Calculated properties

Sr4GaSi3 (strontium gallium silicide) in Pmm2 | r2SCAN | TCR at 300 K: 0.36 % per K | resistivity ρ at T = 77 K: 7.0 μΩ·cm | resistivity of a 8 nm nanowire along the most favorable of the three axes at 300 K: 45 μΩ·cm | current-weighted electron mean free path at 300 K: 13 nm | Drude scattering time τ at 300 K: 23 fs | electronic thermal conductivity κe at 300 K estimated using the Wiedemann-Franz law: 17 W/(m·K)
LaFeCoC2 (lanthanum iron cobalt carbide) in I-4m2 | r2SCAN | TCR at 300 K: 0.44 % per K | resistivity ρ at T = 77 K: 2.0 μΩ·cm | resistivity of a 8 nm nanowire along the most favorable of the three axes at 300 K: 26 μΩ·cm | current-weighted electron mean free path at 300 K: 8.7 nm | Drude scattering time τ at 300 K: 18 fs | electronic thermal conductivity κe at 300 K estimated using the Wiedemann-Franz law: 40 W/(m·K)
LaOsSi3 (lanthanum osmium silicide) in I4mm | r2SCAN | TCR at 300 K: 0.38 % per K | resistivity ρ at T = 77 K: 4.1 μΩ·cm | resistivity of a 8 nm nanowire along the most favorable of the three axes at 300 K: 36 μΩ·cm | current-weighted electron mean free path at 300 K: 6.3 nm | Drude scattering time τ at 300 K: 9.1 fs | electronic thermal conductivity κe at 300 K estimated using the Wiedemann-Franz law: 23 W/(m·K)
D019 Ir3W | PBEsol+SOC | TCR at 300 K: 0.36 % per K | resistivity ρ at T = 77 K: 2.9 μΩ·cm | resistivity of a 8 nm nanowire along the most favorable of the three axes at 300 K: 25 μΩ·cm | current-weighted electron mean free path at 300 K: 6.2 nm | Drude scattering time τ at 300 K: 12 fs | electronic thermal conductivity κe at 300 K estimated using the Wiedemann-Franz law: 36 W/(m·K)
ζ′-SnAu5 | PBEsol+SOC | TCR at 300 K: 0.34 % per K | resistivity ρ at T = 77 K: 3.8 μΩ·cm | resistivity of a 8 nm nanowire along the most favorable of the three axes at 300 K: 28 μΩ·cm | current-weighted electron mean free path at 300 K: 8.5 nm | Drude scattering time τ at 300 K: 8.4 fs | electronic thermal conductivity κe at 300 K estimated using the Wiedemann-Franz law: 44 W/(m·K)
Y3Ni6Al2 in Im-3m | r2SCAN | TCR at 300 K: 0.37 % per K | resistivity ρ at T = 77 K: 8.5 μΩ·cm | resistivity of a 8 nm nanowire along the most favorable of the three axes at 300 K: 98 μΩ·cm | current-weighted electron mean free path at 300 K: 5.4 nm | Drude scattering time τ at 300 K: 17 fs | electronic thermal conductivity κe at 300 K estimated using the Wiedemann-Franz law: 12 W/(m·K)
intermetallic HoAu2 in I4/mmm | r2SCAN | TCR at 300 K: 0.34 % per K | resistivity ρ at T = 77 K: 2.1 μΩ·cm | resistivity of a 8 nm nanowire along the most favorable of the three axes at 300 K: 22 μΩ·cm | current-weighted electron mean free path at 300 K: 17 nm | Drude scattering time τ at 300 K: 19 fs | electronic thermal conductivity κe at 300 K estimated using the Wiedemann-Franz law: 74 W/(m·K)
NbRh3Ga2 in P4/mmm | r2SCAN | TCR at 300 K: 0.36 % per K | resistivity ρ at T = 77 K: 1.8 μΩ·cm | resistivity of a 8 nm nanowire along the most favorable of the three axes at 300 K: 26 μΩ·cm | current-weighted electron mean free path at 300 K: 15 nm | Drude scattering time τ at 300 K: 16 fs | electronic thermal conductivity κe at 300 K estimated using the Wiedemann-Franz law: 69 W/(m·K)